CaCrF4 [I4/mcm] / r2SCAN+U shifted to the HSE06 gap / energy at which direct absorption first reaches 1 per micrometre: 5.63 eV / theoretical absorption edge offset above E_g: 1.14 eV / energy at which direct absorption first reaches 10 per micrometre: 9.45 eV / 589 nm absorption coefficient due to k-conserving transitions: 0.00 per μm / photovoltaic efficiency limit of a 0.5 μm film from direct optical transitions: 0.0 %
InGdBa3S6 [#167] / r2SCAN+rVV10 shifted to the HSE06 gap / energy at which direct absorption first reaches 1 per micrometre: 3.59 eV / theoretical absorption edge offset above E_g: 0.18 eV / energy at which direct absorption first reaches 10 per micrometre: 3.76 eV / 589 nm absorption coefficient due to k-conserving transitions: 0.00 per μm / photovoltaic efficiency limit of a 0.5 μm film from direct optical transitions: 0.9 %
RhSr2F7 [#14] / r2SCAN shifted to the HSE06 gap / energy at which direct absorption first reaches 1 per micrometre: 4.64 eV / theoretical absorption edge offset above E_g: 0.11 eV / energy at which direct absorption first reaches 10 per micrometre: 7.54 eV / 589 nm absorption coefficient due to k-conserving transitions: 0.00 per μm / photovoltaic efficiency limit of a 0.5 μm film from direct optical transitions: 0.0 %
Co2Fe3Nb(PO4)6 [R3] / r2SCAN+U shifted to the HSE06 gap / energy at which direct absorption first reaches 1 per micrometre: 4.05 eV / theoretical absorption edge offset above E_g: 0.35 eV / energy at which direct absorption first reaches 10 per micrometre: 4.23 eV / 589 nm absorption coefficient due to k-conserving transitions: 0.00 per μm / photovoltaic efficiency limit of a 0.5 μm film from direct optical transitions: 0.0 %
NaIn2UBr6 [R3] / r2SCAN+U shifted to the HSE06 gap / energy at which direct absorption first reaches 1 per micrometre: 2.95 eV / theoretical absorption edge offset above E_g: 0.07 eV / energy at which direct absorption first reaches 10 per micrometre: 3.45 eV / 589 nm absorption coefficient due to k-conserving transitions: 0.00 per μm / photovoltaic efficiency limit of a 0.5 μm film from direct optical transitions: 5.0 %
Ca2HfO4 [Pbam] / r2SCAN shifted to the HSE06 gap / energy at which direct absorption first reaches 1 per micrometre: 5.84 eV / theoretical absorption edge offset above E_g: 0.38 eV / energy at which direct absorption first reaches 10 per micrometre: 6.61 eV / 589 nm absorption coefficient due to k-conserving transitions: 0.00 per μm / photovoltaic efficiency limit of a 0.5 μm film from direct optical transitions: 0.0 %
InPb2NaCl8 [#10] / r2SCAN+rVV10 shifted to the HSE06 gap / energy at which direct absorption first reaches 1 per micrometre: 3.84 eV / theoretical absorption edge offset above E_g: 0.22 eV / energy at which direct absorption first reaches 10 per micrometre: 4.22 eV / 589 nm absorption coefficient due to k-conserving transitions: 0.00 per μm / photovoltaic efficiency limit of a 0.5 μm film from direct optical transitions: 0.2 %
C10H12O8 [P-1] / r2SCAN+rVV10 shifted to the HSE06 gap / energy at which direct absorption first reaches 1 per micrometre: 4.66 eV / theoretical absorption edge offset above E_g: 0.11 eV / energy at which direct absorption first reaches 10 per micrometre: 4.71 eV / 589 nm absorption coefficient due to k-conserving transitions: 0.00 per μm / photovoltaic efficiency limit of a 0.5 μm film from direct optical transitions: 0.0 %